Calculated properties

HSE03 gives AlIn2Ga5As8 [Cm] (remark: doubtful: it includes the strain energy of another functional's geometry) an excess enthalpy over a mechanical mixture of Cm In3Ga5As8 and Cm Al3Ga5As8 of 5.132 meV atom⁻¹.